1. TlMnSbI6(11-20) surface [P312, trigonal], 7.5 Å slab: r2SCAN+rVV10 highest spin moment of any atom 4.538 Bohr magnetons
2. nickel gallium aluminum oxide NiGaAlO4 [Imma, orthorhombic]: r2SCAN-L (remark: not the ground state) highest spin moment of any atom 1.589 Bohr magnetons
3. calcium iron oxide Ca4FeO5 [I4/m, tetragonal], (001) surface plane, 9.4 Å slab: DFT (r2SCAN) highest spin moment of any atom 3.608 Bohr magnetons
4. magnesium copper oxide Mg4CuO5 [I4/mmm, tetragonal], (110) surface plane, 4.2 Å slab: HSEsol highest spin moment of any atom 0.743 Bohr magnetons